Simulation summary

[GGA-PBE] trigonal ordered Cd0.5Zn0.5S in P3m1, no. 156, biaxial ε_∥ = -3%, (0001) plane: lowest optical phonon at the zone centre (negative if imaginary) = 28.89 cm⁻¹